RPBE//rev-vdW-DF2 predicts that C2H4 adsorbed on the Ru (0001) facet (remark: the same calculation in rev-vdW-DF2 missed its lab check on binding energies) has a harmonic Gibbs free energy of adsorption at 10 Pa and 200 °C of 0.66 eV, a harmonic Gibbs free energy of adsorption at 10 Pa and 300 °C of 0.92 eV and a harmonic Gibbs free energy of adsorption at 10 Pa and 400 °C of 1.17 eV.

rev-vdW-DF2 gives SiI3OH adsorbed on Si-terminated tetragonal MoSi2(112) (remark: this method missed its lab check on binding energies) a harmonic Gibbs free energy of adsorption at 10 Pa and 200 °C of 0.59 eV, a harmonic Gibbs free energy of adsorption at 10 Pa and 300 °C of 0.88 eV and a harmonic Gibbs free energy of adsorption at 10 Pa and 400 °C of 1.16 eV.

optB88-vdW//rev-vdW-DF2 gives TiCl4 adsorbed on Si-terminated C54-TiSi2(111) (remark: the same calculation in rev-vdW-DF2 missed its lab check on binding energies) a harmonic Gibbs free energy of adsorption at 10 Pa and 200 °C of 0.46 eV, a harmonic Gibbs free energy of adsorption at 10 Pa and 300 °C of 0.70 eV and a harmonic Gibbs free energy of adsorption at 10 Pa and 400 °C of 0.95 eV.

optB88-vdW//rev-vdW-DF2 predicts that SiF2 adsorbed on the Mo (111) facet (remark: the same calculation in rev-vdW-DF2 missed its lab check on binding energies) has a harmonic Gibbs free energy of adsorption at 10 Pa and 200 °C of -1.58 eV, a harmonic Gibbs free energy of adsorption at 10 Pa and 300 °C of -1.32 eV and a harmonic Gibbs free energy of adsorption at 10 Pa and 400 °C of -1.06 eV.

optB88-vdW//rev-vdW-DF2 gives H2O adsorbed on Ir(211) (remark: the same calculation in rev-vdW-DF2 missed its lab check on binding energies) a harmonic Gibbs free energy of adsorption at 10 Pa and 200 °C of 0.35 eV, a harmonic Gibbs free energy of adsorption at 10 Pa and 300 °C of 0.55 eV and a harmonic Gibbs free energy of adsorption at 10 Pa and 400 °C of 0.75 eV.

r2SCAN+rVV10//rev-vdW-DF2 predicts that CH3CH(CH3)NCHCH3 adsorbed on Al-terminated θ-CuAl2(001) (remark: the same calculation in rev-vdW-DF2 missed its lab check on binding energies) has a harmonic Gibbs free energy of adsorption at 10 Pa and 200 °C of -0.93 eV, a harmonic Gibbs free energy of adsorption at 10 Pa and 300 °C of -0.63 eV and a harmonic Gibbs free energy of adsorption at 10 Pa and 400 °C of -0.33 eV.

rev-vdW-DF2 predicts that SiH3N(CH3)2 adsorbed on the W (110) facet (remark: this method missed its lab check on binding energies) has a harmonic Gibbs free energy of adsorption at 10 Pa and 200 °C of -1.83 eV, a harmonic Gibbs free energy of adsorption at 10 Pa and 300 °C of -1.52 eV and a harmonic Gibbs free energy of adsorption at 10 Pa and 400 °C of -1.22 eV.

rev-vdW-DF2 predicts that Ni(tmeda)Cl2 adsorbed on Ni/Si-terminated NiSi(111) (tmeda: tetramethylethylenediamine) (remark: this method missed its lab check on binding energies) has a harmonic Gibbs free energy of adsorption at 10 Pa and 200 °C of -0.90 eV, a harmonic Gibbs free energy of adsorption at 10 Pa and 300 °C of -0.64 eV and a harmonic Gibbs free energy of adsorption at 10 Pa and 400 °C of -0.38 eV.

rev-vdW-DF2 gives the I adatom on Si-terminated TiSi(210) (lattice parameters b < c < a) (remark: this method missed its lab check on binding energies) a harmonic Gibbs free energy of adsorption at 10 Pa and 200 °C of -1.74 eV, a harmonic Gibbs free energy of adsorption at 10 Pa and 300 °C of -1.54 eV and a harmonic Gibbs free energy of adsorption at 10 Pa and 400 °C of -1.34 eV.

rev-vdW-DF2 predicts that H2 adsorbed on the Al/Rh termination of RhAl(110) (remark: this method missed its lab check on binding energies) has a harmonic Gibbs free energy of adsorption at 10 Pa and 200 °C of 0.44 eV, a harmonic Gibbs free energy of adsorption at 10 Pa and 300 °C of 0.63 eV and a harmonic Gibbs free energy of adsorption at 10 Pa and 400 °C of 0.83 eV.

r2SCAN+rVV10//rev-vdW-DF2 predicts that C2H4 adsorbed on Si-terminated ZrSi2(021) (axes c < a < b) (remark: the same calculation in rev-vdW-DF2 missed its lab check on binding energies) has a harmonic Gibbs free energy of adsorption at 10 Pa and 200 °C of -0.21 eV, a harmonic Gibbs free energy of adsorption at 10 Pa and 300 °C of 0.04 eV and a harmonic Gibbs free energy of adsorption at 10 Pa and 400 °C of 0.30 eV.

rev-vdW-DF2 gives iodine adatom on the aluminum-terminated Al3Ta(110) surface (remark: this method missed its lab check on binding energies) a harmonic Gibbs free energy of adsorption at 10 Pa and 200 °C of -1.92 eV, a harmonic Gibbs free energy of adsorption at 10 Pa and 300 °C of -1.72 eV and a harmonic Gibbs free energy of adsorption at 10 Pa and 400 °C of -1.51 eV.

r2SCAN+rVV10//rev-vdW-DF2 predicts that H2O adsorbed at the Al-terminated γ-TiAl(110) surface (remark: the same calculation in rev-vdW-DF2 missed its lab check on binding energies; the slab's lower magnetic state isn't used) has a harmonic Gibbs free energy of adsorption at 10 Pa and 200 °C of 0.39 eV, a harmonic Gibbs free energy of adsorption at 10 Pa and 300 °C of 0.59 eV and a harmonic Gibbs free energy of adsorption at 10 Pa and 400 °C of 0.79 eV.

rev-vdW-DF2 gives CH3CCC(CH3)O adsorbed on the Al/Ni termination of NiAl(110) (remark: this method missed its lab check on binding energies) a harmonic Gibbs free energy of adsorption at 10 Pa and 200 °C of -1.13 eV, a harmonic Gibbs free energy of adsorption at 10 Pa and 300 °C of -0.82 eV and a harmonic Gibbs free energy of adsorption at 10 Pa and 400 °C of -0.50 eV.

rev-vdW-DF2 gives CH2NH adsorbed on the (110) facet of Al3Ti with Al as the terminating layer (remark: this method missed its lab check on binding energies) a harmonic Gibbs free energy of adsorption at 10 Pa and 200 °C of -0.24 eV, a harmonic Gibbs free energy of adsorption at 10 Pa and 300 °C of 0.03 eV and a harmonic Gibbs free energy of adsorption at 10 Pa and 400 °C of 0.30 eV.

rev-vdW-DF2 gives AlCl3 adsorbed on Rh(111) (remark: this method missed its lab check on binding energies; some starts fell apart, so it may be short-lived) a harmonic Gibbs free energy of adsorption at 10 Pa and 200 °C of -0.89 eV, a harmonic Gibbs free energy of adsorption at 10 Pa and 300 °C of -0.64 eV and a harmonic Gibbs free energy of adsorption at 10 Pa and 400 °C of -0.40 eV.